{"formula": "ZrSn3Se8", "sg": "R-3m", "xc": "DFT-LDA", "remark": "doubtful: it includes the strain energy of another functional's geometry", "ΔE_f [eV/atom]": -0.52}
{"formula": "LaYO3", "sg": "P-3m1", "case": "+1% uniaxial strain along [0001]", "xc": "DD-r2SCANH", "computed band gap [eV]": 6.30}
{"formula": "Li2MgBr4", "sg": "Cmmm", "case": "+2.25% shear strain between [100] and [001]", "xc": "vdW-DF3-opt1", "lowest zone-centre optic mode frequency (negative when imaginary) [cm⁻¹]": 72.90}
{"formula": "TiGeO4", "sg": "I-4m2", "case": "1 + 1 superlattice", "xc": "r2SCAN meta-GGA", "average volume per atom [Å^3/atom]": 11.0}